Computed values

rev-vdW-DF2 run on MoO2Br2 adsorbed on the Si-terminated (10-11) surface of hexagonal MoSi2 finished: maximum Mo–O bond distance in the adsorbate = 1.96 Å
ωB97M-V//r2SCAN+rVV10 run on dimer-reconstructed Si(100)-(2×1) surface with each dimer atom capped by one H, etch step F2(g) → F (on a further Si and a further Si) + F (on its neighbour Si), with the surface's Si-Si parted (the first reaction of F2 near the Si-Si back bond of (*Si)2(*SiH)SiF), 1.18 nm² cell (remark: not checked against measurements) finished: reaction energy relative to the separated reactants = -5.77 eV
r2SCAN+rVV10//rev-vdW-DF2 run on the reaction SiN* → N* + Si* on Rh(111) (remark: not checked against measurements; the slab's lower magnetic state isn't used) finished: reaction energy E_rxn, non-interacting separate adsorbates = -0.66 eV
r2SCAN+rVV10 run on TiN(111) with a complete O monolayer at the would-be N positions and 1/3 ML of H bound to O, surface Ti atom (bonded to 3 O, and to 2 F of the adsorbate; 1.0 Å above the adsorbate-free surface's top heavy atom) beside reacted SF6 (split into F4S (with no bond to the surface) and 2 × F (on Ti)), coverage 1.08 per nm² (remark: an idealized termination; other products may be lower) finished: minimum Ti–O bond length = 1.83 Å, longest Ti-O bond distance = 2.28 Å, Ti–F(ads) bond length = 1.81 Å
a collision-limit estimate on r2SCAN-D4//PBE0-D3(BJ) with Lindemann falloff run on gas-phase reaction AlCl3 → AlCl2 + Cl (remark: not checked against measurements) finished: log10 of the upper-bound rate coefficient in s⁻¹ (300 °C, 100 Pa N2 buffer gas) = -29.1
PBE0-D3(BJ)//ωB97X-D3(BJ) run on the gas-phase protolysis SiHCl3 + HCl → SiCl4 + H2 (remark: the same calculation in ωB97M-V missed its lab check on activation energies) finished: Δ‡H at 298 K (singlet PES, referenced to separated reactants) = 158.5 kJ mol⁻¹
B2GP-PLYP-D3(BJ)//ωB97X-D3(BJ) run on gas-phase DEA channel CF2ICF2I + e⁻ → CF2ICFI⁻ (as loosely bound fragments) + F, parent molecule: tetrafluoro-1,2-diiodoethane (remark: not checked against measurements) finished: thermochemical reaction threshold ΔE(0 K) = 1.51 eV
ωB97M-V/SMD//B3LYP-D4 run on ZrO2 model cluster Zr(OH)3-OZr(OH)3 at the second intermediate of its zirconium–oxygen bond cleavage by H3PO4 in aqueous medium, 3 further explicit waters, etchant at 1 mol/L, a path on which the metal first binds the new group; at this point: with the bond whole and a new group other than water on the metal finished: WBI of the Zr–O bond to the leaving group = 0.95, IAO charge on the central Zr atom = 1.73 e, intrinsic atomic orbital (IAO) charge of the departing oxygen = -0.80 e
rev-vdW-DF2 run on the reaction CHCH2CHC* → CCH2CHC* + H* on Ru(0001) (remark: not checked against measurements) finished: reaction energy E_rxn, non-interacting separate adsorbates = -0.46 eV
r2SCAN + T-matrix and Boltzmann transport run on beta-Si3N4 (P63/m), interstitial Mg, charge +2, no free-carrier scattering, 1e20 defects/cm³ (remark: this method missed its lab check on dopants that give free carriers; the defect's scattering is probably a little low; this method makes the pure crystal's conductivity far too high; rough, as an atom is too loosely held to be harmonic) finished: mean phonon-defect scattering rate τ⁻¹ at a frequency of 2 THz = 0.60 ns⁻¹, mean phonon-defect scattering rate τ⁻¹ at a frequency of 3 THz = 30 ns⁻¹, mean phonon-defect scattering rate τ⁻¹ at a frequency of 4 THz = 6.4 ns⁻¹, mean phonon-defect scattering rate τ⁻¹ at a frequency of 6 THz = 35 ns⁻¹, mean phonon-defect scattering rate τ⁻¹ at a frequency of 8 THz = 66 ns⁻¹, mean phonon-defect scattering rate τ⁻¹ at a frequency of 12 THz = 36 ns⁻¹
r2SCAN+rVV10 run on Cu(111) + 4.6 Cl nm⁻² (terrace), etch step *CuCl + *Cl → CuCl2(g) (the Cu is an adatom, and takes Cl from the terrace), 0.88 nm² cell finished: copper-chlorine distance in the transition-state geometry, for the bond that forms = 2.49 Å, r‡(Cu-Cl), shorter of two cleaved bonds = 2.46 Å, Cu–Cl distance at the saddle point, longer of two bonds broken by the reaction = 3.46 Å, lower limit of the imaginary vibrational frequency at the transition state = 44 cm^-1
r2SCAN+rVV10 run on bare W(110), C6H6 adsorbed, 1.13 nm² cell finished: closest approach of the molecule's C to any surface W atom = 2.18 Å, greatest lengthening of any carbon–carbon bond in the molecule upon adsorption = 5 %, Q_Bader(adsorbate) = -1.08 e
PBE0-D4//rev-vdW-DF2 run on sublimation 1/2 Mg2(iPr-amd)4(s) → MgC16H34N4(g), molecular crystal, space group C2/c, 2 formula units per primitive cell (remark: the same calculation in rev-vdW-DF2 missed its lab check on differences between like compounds) finished: vibrationless sublimation energy Δ_subE at 0 K = 122.2 kJ mol⁻¹, latent heat of sublimation at 298 K, estimated by subtracting 2RT from the static energy = 117.2 kJ mol⁻¹
DFT (r2SCAN) run on added Al atom in a-InGaZnO4, charge +3, mean over cells (remark: a learned potential made the glass) finished: Bader charge of Al in the initial state of the migration = 2.58 e, initial-state total magnetic moment for migration = 0 μ_B, distance between Al and the closest neighboring atom in the initial configuration for migration = 1.76 Å, strain energy of the amorphous host at the initial state of the hop = 5.67 eV
ωB97M-V//r2SCAN+rVV10 run on SiHCl3 on the clean bixbyite Y2O3(111) surface, coverage 0.52 per nm², reacted: split into SiHCl2 (on O) and Cl (on Y), 1 Si-Cl bond opened (remark: not checked against measurements; other products may be lower) finished: reactive adsorption energy E_ads vs. gas-phase adsorbate (more negative = stronger binding) = -4.21 eV
r2SCAN+rVV10 run on SiO2 (amorphous, surface OH: 4.1 nm⁻²), band of the O-H stretch of OH bonded to Si (2 modes per cell) at the reacting site before the step O-H* + SiH2I2 → O-SiH2I* + HI, 1.5 nm² cell (remark: one small patch, and a learned potential made the glass) finished: average length of the stretching bonds = 0.959 Å, Cartesian interatomic force constant along the bond = 50.8 eV/Å²
DD-RSH-CAM run on tetragonal zirconium dioxide (P4_2/nmc, No. 137), interstitial Li atom (remark: a lower state may be missing; a further charge may be stable; this method missed its lab check) finished: max. stable charge state q = 1 e, lowest stable charge state = 0.00 e
rev-vdW-DF2 run on the reaction AlCl3* → AlCl2* + Cl* on Al/Ni-terminated NiAl(110) (remark: this method missed its lab check) finished: activation energy from the adsorbed reactant = 0.35 eV, transition-state energy referenced to the vapour-phase reactant = -1.34 eV
DFT (r2SCAN) run on O at the Ir/TaN coincidence phase boundary, (111) plane of Ir against the Ta-terminated (0001) plane of WC-type TaN, one solute atom per 1.02 nm², matched at 16:13 surface cells, rotated by 13.9°, TaN strained by 2.7% and 2.7% (remark: not checked against measurements; an idealized interface, with no sites tried inside the TaN; the host has moments that may be an artifact; the conductor would break within itself first) finished: free-surface segregation energy of a solute from a substitutional site in bulk Ir to the TaN fracture surface (negative if bound) = -7.58 eV
LAK ΔSCF on r2SCAN geometries run on a-In–Ga–Zn–O with cation ratio In:Ga:Zn = 4:2:3, Ga atom (neighbours O at 1.84, 1.86 and 1.89 Å; H at 1.52 Å; nearest metal In at 3.05 Å; 1.52 Å from the defect) at an O vacancy holding one H (charge -1; as H on metal; the missing O was bonded to 2 In and 2 Ga; nearest metals In at 1.5 Å, Zn at 1.7 Å, In at 2.3 Å, Ga at 2.8 Å and Ga at 3.7 Å) (remark: not checked against measurements; a learned potential made the glass; metals trap two of the electrons, and in HSE06 such forms are almost never as stable as charge +1; without the cell's charged background, about 0.2 eV higher per unit of positive charge) finished: core-electron binding energy shift ΔCEBE of Ga 2p from the Ga mean in the defect-free film = -0.07 eV
rev-vdW-DF2 run on reaction NH2* + O* → NH* + OH* on the Ir(211) surface (remark: not checked against measurements) finished: reaction energy E_rxn, non-interacting separate adsorbates = 0.40 eV
rev-vdW-DF2 run on single lithium adatom on suspended monolayer TaS2 (1H polytype) without defects (remark: the same calculation in r2SCAN+rVV10 missed its lab check) finished: binding energy at the global-minimum site with respect to the free atom, positive if bound = 3.59 eV, transition-state energy relative to the isolated atom, for passage through the sheet = 0.79 eV, lowest-energy-site energy with respect to bulk lithium = -2.03 eV, saddle-point energy for Li permeation through the sheet, relative to bulk Li = 2.35 eV
r2SCAN + SOC + Boltzmann transport with a constant mean free path run on NbPdSi (Pnma), r2SCAN structure, axes b < a < c (remark: the same calculation in r2SCAN missed its lab check) finished: ordinary RH at 295 K (H ∥ a, low-field limit, negative if electron-like) = -2.44 ×10⁻¹⁰ m³/C, low-field Hall coefficient R0 for H ∥ b at T = 295 K = -4.01 ×10⁻¹⁰ m³/C, RH (ordinary, B → 0, B ∥ c, T = 295 K, negative if electron-like) = -2.75 ×10⁻¹⁰ m³/C, directionally averaged low-field Hall coefficient R0 at T = 295 K = -3.07 ×10⁻¹⁰ m³/C
DFT (r2SCAN) run on wurtzite-structure GaN with 25% of its cation sites occupied by Lu, stress-free, one quasi-random Ga36Lu12N48 cell (remark: the same calculation in r2SCAN+rVV10 missed its lab check) finished: high-frequency dielectric constant perpendicular to the c axis = 5.71, εzz^∞ (z ∥ c) = 5.85